Relaxed structures from a DFT study of these cases, among others:
- the reaction OH(surface) + HF(g) → F(surface) + H2O(g) on Si(100)-(2×1), with one OH and one H on each dimer, and every OH on the same side of the row, after replacing 0.8 OH per nm² by F
- the reaction OH(surface) + 1/2 F2(g) → F(surface) + 1/2 O2(g) + 1/2 H2(g) on Si(100)-(2×1), with one OH and one H on each dimer, and every OH on the same side of the row, after replacing 0.8 OH per nm² by F
- the removal of one surface atom as SiF(g) on Si(100)-(2×1), with one OH and one H on each dimer, and every OH on the same side of the row, after replacing 0.8 OH per nm² by F
- the removal of one surface atom as SiH(g) on Si(100)-(2×1), with one OH and one H on each dimer, and every OH on the same side of the row
- the reaction OH(surface) + HF(g) → F(surface) + H2O(g) on Si(100)-(2×1), with one OH and one H on each dimer, and every OH on the same side of the row, after replacing 1.7 OH per nm² by F
- the reaction OH(surface) + 1/2 F2(g) → F(surface) + 1/2 O2(g) + 1/2 H2(g) on Si(100)-(2×1), with one OH and one H on each dimer, and every OH on the same side of the row, after replacing 1.7 OH per nm² by F
- the removal of one surface atom as SiF(g) on Si(100)-(2×1), with one OH and one H on each dimer, and every OH on the same side of the row, after replacing 1.7 OH per nm² by F
- the removal of one surface atom as SiF2(g) on Si(100)-(2×1), with one OH and one H on each dimer, and every OH on the same side of the row, after replacing 1.7 OH per nm² by F

They can include metastable forms and reference structures, such as a clean host or a free molecule. Learned potentials proposed many of the starting structures, and made any amorphous part.

The surface at one coverage (FH23O3Si56), relaxed in r2SCAN+rVV10 with the first 32 atoms held:
83
Lattice="10.8715 0 0 0 10.8715 0 0 0 30" pbc="T T F"
H 0.806 0.806 2.006
H 6.239 0.804 2
H 1.912 1.912 2.006
H 7.35 1.914 2
H 3.524 3.524 2.006
H 8.957 3.522 2
H 4.63 4.63 2.006
H 10.068 4.632 2
H 0.804 6.239 2
H 6.242 6.242 2.006
H 7.348 7.348 2.006
H 1.914 7.35 2
H 3.522 8.957 2
H 8.959 8.959 2.006
H 4.632 10.068 2
H 10.066 10.066 2.006
Si 0 0 2.928
Si 5.436 0 2.928
Si 2.718 2.718 2.928
Si 8.154 2.718 2.928
Si 0 5.436 2.928
Si 5.436 5.436 2.928
Si 2.718 8.154 2.928
Si 8.154 8.154 2.928
Si 4.077 1.359 4.287
Si 9.513 1.359 4.287
Si 1.359 4.077 4.287
Si 6.795 4.077 4.287
Si 4.077 6.795 4.287
Si 9.513 6.795 4.287
Si 1.359 9.513 4.287
Si 6.795 9.513 4.287
Si 8.13 0.022 5.643
Si 5.452 2.698 5.646
Si 10.85 2.741 5.644
Si 8.177 5.415 5.643
Si 2.695 5.458 5.645
Si 0.023 8.127 5.642
Si 5.413 8.177 5.643
Si 2.74 10.853 5.643
Si 1.363 1.365 6.923
Si 4.071 4.078 6.931
Si 6.797 6.797 6.921
Si 9.514 9.509 6.914
Si 6.79 1.359 7.077
Si 9.515 4.079 7.08
Si 1.359 6.791 7.083
Si 4.075 9.513 7.078
Si 5.45 5.428 8.242
Si 8.166 8.147 8.24
Si 0.017 10.854 8.226
Si 2.718 2.717 8.261
Si 8.156 2.713 8.468
Si 0.005 5.43 8.488
Si 2.72 8.151 8.476
Si 5.435 10.869 8.478
Si 9.595 1.28 9.689
Si 4.005 1.417 9.737
Si 6.737 4.139 9.729
Si 4.162 6.732 9.719
Si 9.447 6.861 9.731
Si 6.875 9.444 9.719
Si 1.294 9.577 9.729
Si 1.419 4 9.761
Si 4.95 3.204 10.944
Si 3.255 4.921 10.922
Si 7.656 5.933 10.943
Si 5.958 7.66 10.947
Si 10.368 8.657 10.94
Si 8.669 10.384 10.933
Si 2.209 0.497 10.95
Si 0.482 2.198 10.965
H 2.579 0.119 12.347
H 8.021 5.569 12.345
H 10.733 8.295 12.343
H 5.307 2.856 12.351
F 2.915 5.372 12.439
O 8.304 0.081 12.456
O 0.006 2.645 12.486
O 5.595 8.212 12.475
H 10.201 2.093 12.891
H 5.057 7.638 13.027
H 7.71 10.41 12.984

The surface at one coverage (F2H22O2Si56), relaxed in r2SCAN+rVV10 with the first 32 atoms held:
82
Lattice="10.8715 0 0 0 10.8715 0 0 0 30" pbc="T T F"
H 0.806 0.806 2.006
H 6.239 0.804 2
H 1.912 1.912 2.006
H 7.35 1.914 2
H 3.524 3.524 2.006
H 8.957 3.522 2
H 4.63 4.63 2.006
H 10.068 4.632 2
H 0.804 6.239 2
H 6.242 6.242 2.006
H 7.348 7.348 2.006
H 1.914 7.35 2
H 3.522 8.957 2
H 8.959 8.959 2.006
H 4.632 10.068 2
H 10.066 10.066 2.006
Si 0 0 2.928
Si 5.436 0 2.928
Si 2.718 2.718 2.928
Si 8.154 2.718 2.928
Si 0 5.436 2.928
Si 5.436 5.436 2.928
Si 2.718 8.154 2.928
Si 8.154 8.154 2.928
Si 4.077 1.359 4.287
Si 9.513 1.359 4.287
Si 1.359 4.077 4.287
Si 6.795 4.077 4.287
Si 4.077 6.795 4.287
Si 9.513 6.795 4.287
Si 1.359 9.513 4.287
Si 6.795 9.513 4.287
Si 8.131 0.022 5.644
Si 5.459 2.692 5.642
Si 10.853 2.74 5.644
Si 8.179 5.411 5.642
Si 2.692 5.46 5.642
Si 0.015 8.136 5.644
Si 5.414 8.173 5.643
Si 2.742 10.853 5.645
Si 1.365 1.366 6.928
Si 4.075 4.074 6.912
Si 6.799 6.792 6.917
Si 9.506 9.516 6.93
Si 6.796 1.356 7.081
Si 9.516 4.074 7.079
Si 1.351 6.797 7.075
Si 4.08 9.515 7.076
Si 0.009 0.002 8.242
Si 5.447 5.416 8.224
Si 8.146 8.149 8.248
Si 2.73 2.726 8.252
Si 8.163 2.71 8.475
Si 10.864 5.442 8.477
Si 2.712 8.159 8.462
Si 5.447 10.86 8.481
Si 9.584 1.279 9.732
Si 4.019 1.415 9.725
Si 1.431 4.03 9.731
Si 6.743 4.141 9.721
Si 4.154 6.728 9.674
Si 9.433 6.865 9.732
Si 6.865 9.432 9.748
Si 1.289 9.58 9.727
Si 2.229 0.491 10.942
Si 0.528 2.203 10.915
Si 4.927 3.233 10.908
Si 3.239 4.97 10.926
Si 7.64 5.94 10.947
Si 10.369 8.653 10.949
Si 5.912 7.641 10.953
Si 8.665 10.357 10.959
H 2.583 0.139 12.348
H 8.012 5.561 12.341
H 10.751 8.275 12.341
F 0.157 2.624 12.431
F 5.293 2.869 12.438
H 8.298 10.741 12.352
O 2.958 5.544 12.464
O 5.435 8.092 12.472
H 4.776 7.525 12.887
H 2.541 4.948 13.093

The surface at one coverage (F3H21OSi56), relaxed in r2SCAN+rVV10 with the first 32 atoms held:
81
Lattice="10.8715 0 0 0 10.8715 0 0 0 30" pbc="T T F"
H 0.806 0.806 2.006
H 6.239 0.804 2
H 1.912 1.912 2.006
H 7.35 1.914 2
H 3.524 3.524 2.006
H 8.957 3.522 2
H 4.63 4.63 2.006
H 10.068 4.632 2
H 0.804 6.239 2
H 6.242 6.242 2.006
H 7.348 7.348 2.006
H 1.914 7.35 2
H 3.522 8.957 2
H 8.959 8.959 2.006
H 4.632 10.068 2
H 10.066 10.066 2.006
Si 0 0 2.928
Si 5.436 0 2.928
Si 2.718 2.718 2.928
Si 8.154 2.718 2.928
Si 0 5.436 2.928
Si 5.436 5.436 2.928
Si 2.718 8.154 2.928
Si 8.154 8.154 2.928
Si 4.077 1.359 4.287
Si 9.513 1.359 4.287
Si 1.359 4.077 4.287
Si 6.795 4.077 4.287
Si 4.077 6.795 4.287
Si 9.513 6.795 4.287
Si 1.359 9.513 4.287
Si 6.795 9.513 4.287
Si 8.135 0.022 5.643
Si 5.46 2.693 5.643
Si 10.848 2.742 5.644
Si 8.172 5.416 5.644
Si 2.694 5.459 5.642
Si 0.025 8.13 5.643
Si 5.413 8.173 5.643
Si 2.738 10.852 5.644
Si 1.358 1.363 6.925
Si 4.078 4.077 6.914
Si 6.79 6.794 6.929
Si 9.519 9.513 6.921
Si 6.8 1.357 7.079
Si 9.51 4.08 7.076
Si 1.359 6.794 7.082
Si 4.074 9.511 7.073
Si 0.003 0.001 8.246
Si 2.718 2.731 8.238
Si 5.428 5.426 8.245
Si 8.16 8.156 8.237
Si 8.155 2.723 8.476
Si 10.862 5.44 8.476
Si 2.721 8.155 8.477
Si 5.439 10.862 8.465
Si 9.583 1.297 9.726
Si 4.023 1.431 9.703
Si 1.419 4.016 9.723
Si 6.726 4.146 9.73
Si 4.147 6.727 9.729
Si 9.435 6.868 9.728
Si 6.861 9.434 9.723
Si 1.29 9.574 9.733
Si 2.214 0.525 10.906
Si 0.501 2.223 10.942
Si 3.232 4.916 10.921
Si 10.371 8.65 10.949
Si 8.665 10.359 10.923
Si 4.954 3.202 10.953
Si 7.648 5.94 10.952
Si 5.944 7.642 10.951
H 0.15 2.578 12.347
H 8.03 5.564 12.342
H 5.564 8.028 12.34
F 2.657 0.164 12.418
F 2.837 5.298 12.437
H 10.728 8.29 12.352
F 8.258 10.757 12.429
O 5.456 2.821 12.48
H 4.884 2.277 13.027

The surface at one coverage (F4H20Si56), relaxed in r2SCAN+rVV10 with the first 32 atoms held:
80
Lattice="10.8715 0 0 0 10.8715 0 0 0 30" pbc="T T F"
H 0.806 0.806 2.006
H 6.239 0.804 2
H 1.912 1.912 2.006
H 7.35 1.914 2
H 3.524 3.524 2.006
H 8.957 3.522 2
H 4.63 4.63 2.006
H 10.068 4.632 2
H 0.804 6.239 2
H 6.242 6.242 2.006
H 7.348 7.348 2.006
H 1.914 7.35 2
H 3.522 8.957 2
H 8.959 8.959 2.006
H 4.632 10.068 2
H 10.066 10.066 2.006
Si 0 0 2.928
Si 5.436 0 2.928
Si 2.718 2.718 2.928
Si 8.154 2.718 2.928
Si 0 5.436 2.928
Si 5.436 5.436 2.928
Si 2.718 8.154 2.928
Si 8.154 8.154 2.928
Si 4.077 1.359 4.287
Si 9.513 1.359 4.287
Si 1.359 4.077 4.287
Si 6.795 4.077 4.287
Si 4.077 6.795 4.287
Si 9.513 6.795 4.287
Si 1.359 9.513 4.287
Si 6.795 9.513 4.287
Si 8.129 0.025 5.643
Si 5.455 2.699 5.644
Si 10.852 2.737 5.643
Si 8.178 5.411 5.643
Si 2.693 5.461 5.643
Si 0.019 8.135 5.644
Si 5.417 8.173 5.643
Si 2.743 10.847 5.643
Si 1.363 1.356 6.922
Si 4.073 4.081 6.922
Si 6.799 6.791 6.922
Si 9.509 9.517 6.922
Si 6.791 1.363 7.078
Si 9.516 4.074 7.078
Si 1.355 6.798 7.078
Si 4.08 9.509 7.078
Si 0 0.001 8.241
Si 2.718 2.718 8.241
Si 5.436 5.437 8.241
Si 8.154 8.154 8.241
Si 5.436 0 8.475
Si 8.154 2.718 8.475
Si 0 5.436 8.475
Si 2.718 8.154 8.475
Si 9.576 1.287 9.726
Si 4.004 1.422 9.726
Si 1.432 4.014 9.725
Si 6.731 4.15 9.725
Si 4.14 6.722 9.726
Si 9.44 6.858 9.726
Si 6.867 9.45 9.725
Si 1.296 9.586 9.725
Si 0.512 2.206 10.923
Si 4.923 3.231 10.923
Si 5.948 7.642 10.923
Si 10.359 8.667 10.923
Si 2.219 0.499 10.953
Si 3.217 4.937 10.952
Si 7.655 5.935 10.953
Si 8.652 10.373 10.952
H 2.582 0.136 12.351
F 0.104 2.616 12.425
F 5.333 2.822 12.424
H 2.854 5.3 12.351
H 8.017 5.572 12.351
F 5.54 8.052 12.425
F 10.769 8.257 12.424
H 8.29 10.735 12.351
